First-principles data

the gas-phase dissociation Ag(N2)⁺ → Ag + N2⁺ was studied in ωB97M-V//ωB97X-D3(BJ) (remark: not checked against measurements; unsure, as CCSD(T) disagrees), where its dissociation energy at 0 K equals 9.25 eV.
Within ωB97M-V//ωB97X-D3(BJ), the gas-phase dissociation AlFCl2⁺ → AlCl2⁺ + F (remark: not checked against measurements) is found to have a dissociation energy at 0 K of 2.70 eV.
Within ωB97M-V//ωB97X-D3(BJ), the gas-phase dissociation SiHBrI2⁺ (rearranged) → SiBrI2 + H⁺ (remark: not checked against measurements) is found to have a dissociation energy at 0 K of 7.74 eV.
the gas-phase dissociation TaF2(NH2)⁺ → TaF(NH2) + F⁺ was studied in ωB97M-V//ωB97X-D3(BJ) (remark: not checked against measurements; a ground state's spin is unsure), where its dissociation energy at 0 K equals 16.76 eV.
Within ωB97M-V//ωB97X-D3(BJ), loss of neutral OH from TiCl₃(OH)⁻ to form TiCl₃⁻ in the gas phase (remark: not checked against measurements; unsure, as CCSD(T) disagrees) is found to have a dissociation energy at 0 K of 4.58 eV.
Within ωB97M-V//ωB97X-D3(BJ), the gas-phase dissociation OsBr3⁻ → OsBr2 + Br⁻ (remark: not checked against measurements) is found to have a dissociation energy at 0 K of 2.34 eV.
the gas-phase dissociation c-C4H2F6⁺ (rearranged) → C4HF6 (SMILES FC1(F)[CH]C(F)(F)C1(F)F) + H⁺ (parent molecule: 1,1,2,2,3,3-hexafluorocyclobutane) was studied in ωB97M-V//ωB97X-D3(BJ) (remark: not checked against measurements), where its dissociation energy at 0 K equals 7.16 eV.
removal of one neutral fluorine atom from gaseous WSF₄⁻ to leave WSF₃⁻ was studied in ωB97M-V//ωB97X-D3(BJ) (remark: not checked against measurements), where its dissociation energy at 0 K equals 5.39 eV.
the gas-phase dissociation HfCl3(Me-amd)⁻ → HfCl2(Me-amd)⁻ + Cl (Me-amd: N,N'-dimethylacetamidinato) was studied in ωB97M-V//ωB97X-D3(BJ) (remark: not checked against measurements), where its dissociation energy at 0 K equals 5.17 eV.
Within ωB97M-V//ωB97X-D3(BJ), the gas-phase dissociation HfCpCl⁺ → HfCl⁺ + Cp (remark: not checked against measurements; spin-contaminated) is found to have a dissociation energy at 0 K of 5.05 eV.
the reaction BH₂(CF₃)⁺(g) → BH(CF₃)⁺(g) + H(g) was studied in ωB97M-V//ωB97X-D3(BJ) (remark: not checked against measurements), where its dissociation energy at 0 K equals 1.80 eV.
loss of NH₂⁺ from gaseous SeH(NH₂)⁺ to leave neutral SeH was studied in ωB97M-V//ωB97X-D3(BJ) (remark: not checked against measurements), where its dissociation energy at 0 K equals 5.05 eV.
Within ωB97M-V//ωB97X-D3(BJ), the gas-phase dissociation LuMe3⁻ → LuMe2⁻ + CH3 (remark: not checked against measurements) is found to have a dissociation energy at 0 K of 2.59 eV.
Within ωB97M-V//ωB97X-D3(BJ), the gas-phase dissociation tBuCl⁺ → CH3CClCH3 + CH3⁺ (parent molecule: tert-butyl chloride) (remark: not checked against measurements; the ion is at best metastable) is found to have a dissociation energy at 0 K of 3.11 eV.
the gas-phase dissociation HfMeCl3⁻ → HfCl3 + CH3⁻ was studied in ωB97M-V//ωB97X-D3(BJ) (remark: not checked against measurements), where its dissociation energy at 0 K equals 4.15 eV.
Within ωB97M-V//ωB97X-D3(BJ), the gas-phase dissociation [(CuH)2]⁻ → CuH⁻ + CuH (remark: not checked against measurements) is found to have a dissociation energy at 0 K of 2.22 eV.
Within ωB97M-V//ωB97X-D3(BJ), the gas-phase dissociation Ti(MeCp)Br3⁺ → Ti(MeCp)Br2⁺ + Br (remark: not checked against measurements) is found to have a dissociation energy at 0 K of 1.49 eV.
Within ωB97M-V//ωB97X-D3(BJ), the reaction Ta(SiH₃)Cl₄⁺(g, rearranged) → Ta(SiH₃)Cl₃⁺(g) + Cl(g) (remark: not checked against measurements) is found to have a dissociation energy at 0 K of 3.12 eV.
Within ωB97M-V//ωB97X-D3(BJ), the gas-phase dissociation FeCpCl(CO)⁺ → FeCp(CO)⁺ + Cl (remark: not checked against measurements; a ground state's spin is unsure) is found to have a dissociation energy at 0 K of 2.79 eV.
Within ωB97M-V//ωB97X-D3(BJ), the gas-phase dissociation Si(OMe)2(OEt)⁺ → Si(OMe)2 + OEt⁺ (rearranged) (remark: not checked against measurements) is found to have a dissociation energy at 0 K of 3.00 eV.
the reaction ReF₂⁺(g) → ReF(g) + F⁺(g) was studied in ωB97M-V//ωB97X-D3(BJ) (remark: not checked against measurements; a ground state's spin is unsure), where its dissociation energy at 0 K equals 13.46 eV.
the gas-phase dissociation GaCl2(NH3)⁻ (in loosely held pieces) → GaCl(NH3)⁻ (as loosely held pieces) + Cl was studied in ωB97M-V//ωB97X-D3(BJ) (remark: not checked against measurements), where its dissociation energy at 0 K equals 4.99 eV.
the reaction MoHF₅⁺(g, rearranged) → MoF₅⁺(g) + H(g) was studied in ωB97M-V//ωB97X-D3(BJ) (remark: not checked against measurements), where its dissociation energy at 0 K equals 3.41 eV.
the reaction AsH₃⁺(g) → AsH₂(g) + H⁺(g) was studied in ωB97M-V//ωB97X-D3(BJ) (remark: not checked against measurements), where its dissociation energy at 0 K equals 6.84 eV.